Relaxed structures from a DFT study of Hf(MeCp)2Me(OMe) adsorbed on β-Si3N4(0001) with 6.0 F and 6.0 NH per nm²

They can include metastable forms and reference structures, such as a clean host or a free molecule. Learned potentials proposed many of the starting structures, and made any amorphous part.

A slab (C14F9H47HfN60OSi45), relaxed in r2SCAN+rVV10 with the first 60 atoms held:
177
Lattice="13.1581 0 0 -6.5791 11.3953 0 0 0 32" pbc="T T F"
H 10.907 0.976 5
H 6.859 1.361 5
H 1.971 1.461 5
H 4.328 4.775 5
H 0.28 5.159 5
H 8.55 5.26 5
H -2.251 8.573 5
H 6.859 8.957 5
H 1.971 9.058 5
H 4.546 1.866 5.36
H -0.657 2.727 5.36
H 9.268 3.005 5.359
H -2.033 5.664 5.36
H 5.922 6.525 5.36
H 2.689 6.803 5.359
H 4.546 9.463 5.36
H -0.657 10.323 5.36
H -3.89 10.602 5.359
N 8.772 0 6.197
Si 10.487 0.212 6.197
Si 7.731 1.379 6.197
Si 1.52 2.207 6.197
N -0.203 2.392 6.197
N 4.609 2.426 6.197
N 8.752 2.779 6.197
N 2.193 3.798 6.197
Si 3.908 4.011 6.197
Si 1.152 5.177 6.197
Si 8.099 6.006 6.197
N -1.97 6.225 6.197
N 6.376 6.191 6.197
N 2.173 6.577 6.197
N -4.386 7.597 6.197
Si -2.672 7.809 6.197
Si 7.731 8.975 6.197
Si 1.52 9.804 6.197
N -0.203 9.989 6.197
N 4.609 10.023 6.197
N -4.406 10.375 6.197
N 4.386 0 7.649
N 10.985 1.02 7.649
N 1.97 1.372 7.649
N 6.782 1.406 7.649
Si 5.059 1.591 7.649
Si -1.152 2.42 7.649
Si 9.251 3.586 7.649
N -2.193 3.799 7.649
N 4.406 4.818 7.649
N 0.203 5.205 7.649
N 8.549 5.171 7.649
Si -1.52 5.389 7.649
Si 5.427 6.218 7.649
Si 2.672 7.384 7.649
N 4.386 7.597 7.649
N -2.173 8.617 7.649
N 1.97 8.969 7.649
N 6.782 9.003 7.649
Si 5.059 9.188 7.649
Si -1.152 10.017 7.649
Si -3.908 11.183 7.649
N 8.772 -0.001 9.102
Si 10.488 0.2 9.091
Si 7.738 1.385 9.09
Si 1.51 2.21 9.093
N -0.219 2.388 9.102
N 4.621 2.415 9.106
N 8.753 2.795 9.103
N 2.193 3.798 9.105
Si 3.91 3.999 9.093
Si 1.16 5.184 9.092
Si 8.088 6.012 9.091
N -1.959 6.216 9.102
N 6.36 6.186 9.105
N 2.178 6.592 9.104
N -4.386 7.599 9.104
Si -2.669 7.8 9.093
Si 7.74 8.986 9.094
Si 1.51 9.807 9.092
N -0.218 9.983 9.103
N 4.623 10.012 9.106
N -4.402 10.394 9.107
N 10.948 1.028 10.534
N 1.989 1.398 10.54
N 6.793 1.371 10.532
N 4.373 4.822 10.539
N 0.213 5.171 10.536
N 8.57 5.199 10.536
N -2.206 8.623 10.538
N 1.997 8.995 10.535
N 6.799 8.977 10.543
Si 5.077 1.589 10.575
Si -1.171 2.41 10.562
Si 9.239 3.605 10.568
Si -1.504 5.386 10.566
Si 5.418 6.201 10.573
Si 2.668 7.4 10.571
Si 5.082 9.186 10.573
Si -1.161 10.003 10.57
Si -3.912 11.2 10.577
N 4.388 0.001 10.669
N 10.959 3.801 10.661
N 4.39 7.596 10.676
N -0.157 2.373 11.935
N 8.685 2.746 11.943
N 6.441 6.15 11.949
N -1.97 6.29 11.941
N 2.109 6.543 11.945
N -0.14 9.948 11.944
N 4.617 10.098 11.948
Si 10.468 0.229 11.98
Si 7.731 1.348 11.972
Si 1.526 2.223 11.977
N 4.612 2.494 11.957
Si 3.884 4.022 11.983
Si 1.147 5.15 11.981
Si 8.129 6.022 11.98
Si -2.688 7.822 11.983
Si 7.738 8.958 11.988
Si 1.546 9.814 11.979
N -4.451 10.344 11.959
N 2.191 3.797 12.134
N -4.382 7.601 12.136
N 2.198 11.393 12.13
H 4.63 1.96 12.821
H -0.624 2.594 12.805
H 9.118 3.034 12.812
H -1.936 5.77 12.809
H 5.977 6.414 12.809
H 2.552 6.824 12.811
H 4.646 9.576 12.815
H -0.616 10.198 12.805
H -3.96 10.597 12.812
F 6.776 1.316 13.24
F 4.339 4.882 13.249
F 10.926 1.071 13.255
F 1.959 1.408 13.271
F 0.192 5.13 13.258
F 8.633 5.204 13.255
F -2.213 8.638 13.264
F 6.773 8.926 13.259
F 2.046 8.998 13.256
H -1.494 11.232 14.242
H 6.547 3.693 14.282
H 3.65 0.806 14.6
C 4.349 0.077 15.014
H 8.705 1.107 15.123
H 2.796 2.987 15.145
H 0.558 10.206 15.104
H -2.796 10.558 15.223
C 6.796 3.581 15.343
H 7.889 3.608 15.436
O 6.282 2.392 15.838
H 3.953 4.171 15.755
H 6.391 4.449 15.883
C 3.12 3.527 16.036
C 0.474 10.491 16.142
H 9.875 0.323 16.182
C 8.931 0.876 16.165
H 2.291 4.17 16.345
H 2.248 0.802 16.716
H 9.085 1.814 16.699
C 7.837 0.073 16.783
Hf 5.436 0.959 16.793
H -1.155 9.161 16.887
C 3.503 2.587 17.131
C -0.426 9.931 17.089
C 2.983 1.286 17.342
C 7.384 0.157 18.126
C 4.447 2.828 18.158
H 5.046 3.722 18.26
C -0.205 10.571 18.32
C 3.595 0.732 18.488
H 7.787 0.815 18.884
H -3.174 11.146 18.898
C 4.511 1.687 18.992
H -0.731 10.378 19.242
H 5.143 1.571 19.859

A slab (C14F9H47HfN60OSi45), relaxed in r2SCAN+rVV10 with the first 60 atoms held:
177
Lattice="13.1581 0 0 -6.5791 11.3953 0 0 0 32" pbc="T T F"
H 10.907 0.976 5
H 6.859 1.361 5
H 1.971 1.461 5
H 4.328 4.775 5
H 0.28 5.159 5
H 8.55 5.26 5
H -2.251 8.573 5
H 6.859 8.957 5
H 1.971 9.058 5
H 4.546 1.866 5.36
H -0.657 2.727 5.36
H 9.268 3.005 5.359
H -2.033 5.664 5.36
H 5.922 6.525 5.36
H 2.689 6.803 5.359
H 4.546 9.463 5.36
H -0.657 10.323 5.36
H -3.89 10.602 5.359
N 8.772 0 6.197
Si 10.487 0.212 6.197
Si 7.731 1.379 6.197
Si 1.52 2.207 6.197
N -0.203 2.392 6.197
N 4.609 2.426 6.197
N 8.752 2.779 6.197
N 2.193 3.798 6.197
Si 3.908 4.011 6.197
Si 1.152 5.177 6.197
Si 8.099 6.006 6.197
N -1.97 6.225 6.197
N 6.376 6.191 6.197
N 2.173 6.577 6.197
N -4.386 7.597 6.197
Si -2.672 7.809 6.197
Si 7.731 8.975 6.197
Si 1.52 9.804 6.197
N -0.203 9.989 6.197
N 4.609 10.023 6.197
N -4.406 10.375 6.197
N 4.386 0 7.649
N 10.985 1.02 7.649
N 1.97 1.372 7.649
N 6.782 1.406 7.649
Si 5.059 1.591 7.649
Si -1.152 2.42 7.649
Si 9.251 3.586 7.649
N -2.193 3.799 7.649
N 4.406 4.818 7.649
N 0.203 5.205 7.649
N 8.549 5.171 7.649
Si -1.52 5.389 7.649
Si 5.427 6.218 7.649
Si 2.672 7.384 7.649
N 4.386 7.597 7.649
N -2.173 8.617 7.649
N 1.97 8.969 7.649
N 6.782 9.003 7.649
Si 5.059 9.188 7.649
Si -1.152 10.017 7.649
Si -3.908 11.183 7.649
N 8.771 -0.001 9.104
Si 10.488 0.203 9.092
Si 7.738 1.385 9.092
Si 1.51 2.211 9.091
N -0.218 2.386 9.104
N 4.62 2.415 9.105
N 8.756 2.793 9.103
N 2.193 3.798 9.104
Si 3.909 4 9.091
Si 1.16 5.184 9.093
Si 8.089 6.009 9.092
N -1.956 6.215 9.105
N 6.361 6.185 9.104
N 2.175 6.593 9.105
N -4.385 7.597 9.104
Si -2.668 7.8 9.092
Si 7.74 8.981 9.089
Si 1.508 9.807 9.094
N -0.22 9.984 9.107
N 4.62 10.013 9.104
N -4.403 10.391 9.105
N 10.95 1.028 10.535
N 1.996 1.399 10.535
N 6.793 1.37 10.536
N 4.366 4.831 10.531
N 0.215 5.168 10.537
N 8.576 5.195 10.534
N -2.208 8.626 10.537
N 1.99 8.995 10.539
N 6.789 8.962 10.527
Si 5.076 1.591 10.574
Si -1.161 2.405 10.571
Si 9.246 3.6 10.569
Si -1.501 5.386 10.57
Si 5.416 6.206 10.569
Si 2.662 7.401 10.573
Si 5.074 9.186 10.57
Si -1.161 10.005 10.577
Si -3.917 11.197 10.574
N 4.383 0.001 10.682
N -2.191 3.798 10.673
N 4.384 7.598 10.675
N -0.139 2.351 11.946
N 4.621 2.511 11.946
N 8.69 2.743 11.943
N 6.439 6.147 11.943
N -1.964 6.297 11.945
N 2.103 6.543 11.947
N 4.618 10.101 11.945
N -4.487 10.337 11.946
Si 10.464 0.232 11.981
Si 7.729 1.35 11.98
Si 1.549 2.219 11.979
Si 3.887 4.036 11.979
Si 1.147 5.148 11.983
Si 8.125 6.01 11.98
Si -2.695 7.823 11.977
Si 7.721 8.935 11.97
Si 1.544 9.815 11.986
N -0.143 9.954 11.955
N 8.774 -0.001 12.132
N 2.195 3.798 12.137
N 8.772 7.592 12.13
H 4.685 2.006 12.822
H -0.602 2.604 12.81
H 9.132 3.024 12.81
H -1.942 5.773 12.811
H 5.975 6.392 12.809
H 2.546 6.827 12.813
H 4.634 9.573 12.809
H -0.598 10.229 12.82
H -4.056 10.62 12.818
F 2.054 1.387 13.242
F 4.337 4.904 13.238
F 6.749 8.886 13.233
F 10.921 1.082 13.251
F 6.774 1.335 13.252
F 0.188 5.119 13.257
F 8.625 5.194 13.255
F -2.245 8.664 13.256
F 2.054 8.995 13.254
H 4.083 0.1 14.117
H -6.436 11.319 14.471
H 3.802 2.795 14.818
H 5.563 2.979 14.898
C 4.468 0.09 15.128
H 0.358 2.411 15.149
H -4.647 9.143 15.094
H 5.43 10.32 15.129
H 1.712 3.529 15.392
C 6.226 11.021 15.396
C 4.677 2.66 15.455
H -1.964 9.311 15.584
H 12.331 0.506 15.829
C 4.798 1.241 15.894
C 1.108 2.751 15.875
C -1.82 10.331 15.899
C -4.925 9.5 16.076
O 1.896 1.698 16.309
H 4.561 3.331 16.308
C -5.991 10.39 16.368
H 0.576 3.208 16.717
Hf 2.784 0.132 16.983
C 5.238 0.785 17.151
C -1.365 10.761 17.158
C -4.334 9.092 17.303
H -3.507 8.407 17.413
C -6.01 10.57 17.766
H 5.536 1.414 17.975
H -1.095 10.127 17.99
C -4.994 9.765 18.345
H 6.485 11.235 18.3
C 2.979 0.904 19.092
H 3.417 1.908 19.071
H -4.762 9.7 19.396
H 1.998 0.989 19.571
H 3.608 0.294 19.748
